rock salt indium(III) antimonide, +0.5% (001) biaxial strain by DFT (LDA) => density of states N(E) averaged over approximately EF ± 0.2 eV 0.595 states/eV per atom, mean Fermi velocity ⟨vF⟩ 10.45 10⁵ m/s, strain energy Es 0.309 meV atom⁻¹, average in-plane stress (tensile positive) 0.673 GPa
C15 YIr2 (Fd-3m), +1% biaxial strain in the (001) plane by PBE+rVV10L => density of states N(E) averaged over approximately EF ± 0.2 eV 0.616 states/eV per atom
ordered PtGe0.5Si0.5 (Pmc2_1), +1.2% [001] uniaxial strain by DFT (PBE) => density of states N(E) averaged over approximately EF ± 0.2 eV 0.232 states/eV per atom
BaTaO3 (Pm-3m), -1.5% (111) biaxial strain by DFT (PBE) (remark: doubtful) => density of states N(E) averaged over approximately EF ± 0.2 eV 0.238 states/eV per atom
ErAl2 (Fd-3m) by DFT (r2SCAN) => density of states N(E) averaged over approximately EF ± 0.2 eV 0.947 states/eV per atom, degree of spin polarisation around EF -49.32 %, VRH shear modulus G 69.63 GPa, Hill-averaged Young's modulus 163.3 GPa, second-order elastic constant C11 187.1 GPa, second-order elastic constant C12 31.14 GPa
CsCl-type ScCu by DFT (PBEsol) => density of states N(E) averaged over approximately EF ± 0.2 eV 0.684 states/eV per atom, Drude plasma energy ħω_p averaged over directions 5.210 eV, ρ0λ averaged over transport directions 9.561 10⁻¹⁶ Ω m²
copper indium oxide (CuInO2) (P4mm), at a pressure of 8 GPa by r2SCAN+D4 => density of states N(E) averaged over approximately EF ± 0.2 eV 0.259 states/eV per atom
Ti4CN3 (C2/m) by DFT (LDA) => density of states N(E) averaged over approximately EF ± 0.2 eV 0.376 states/eV per atom
rock salt carborundum (Fm-3m) by DFT (PBE) => density of states N(E) averaged over approximately EF ± 0.2 eV 0.149 states/eV per atom
lithium hydrogen difluoride (LiHF2) (P4/mmm) by DFT (PBE) => density of states N(E) averaged over approximately EF ± 0.2 eV 0.705 states/eV per atom, mean Fermi velocity ⟨vF⟩ 1.739 10⁵ m/s
Heusler MnNi2Sb (Fm-3m) by DFT (LDA) => density of states N(E) averaged over approximately EF ± 0.2 eV 0.600 states/eV per atom, mean Fermi velocity ⟨vF⟩ 4.229 10⁵ m/s, degree of spin polarisation around EF -7.79 %, largest atomic spin magnetic moment 3.436 μB
Ag3Sb (Pm-3m), at a pressure of 20 GPa by revTPSS => density of states N(E) averaged over approximately EF ± 0.2 eV 0.265 states/eV per atom
EuGeN2 (P3m1), +2% (0001) biaxial strain by DFT (PBEsol) => density of states N(E) averaged over approximately EF ± 0.2 eV 0.964 states/eV per atom, mean Fermi velocity ⟨vF⟩ 0.941 10⁵ m/s, degree of spin polarisation around EF 85.63 %, largest atomic spin magnetic moment 6.351 μB, strain energy Es 3.167 meV atom⁻¹, average in-plane stress (tensile positive) 1.567 GPa
WReS2Te2 (P-6m2) by r2SCAN+rVV10 => density of states N(E) averaged over approximately EF ± 0.2 eV 0.276 states/eV per atom
C1b MnPtSb by DFT (PBE) => density of states N(E) averaged over approximately EF ± 0.2 eV 0.306 states/eV per atom, mean Fermi velocity ⟨vF⟩ 7.041 10⁵ m/s, degree of spin polarisation around EF 65.22 %, VRH shear modulus G 29.10 GPa, Hill-averaged Young's modulus 80.25 GPa, second-order elastic constant C11 137.1 GPa
SnBi (Cmce) by DFT (r2SCAN) => density of states N(E) averaged over approximately EF ± 0.2 eV 0.503 states/eV per atom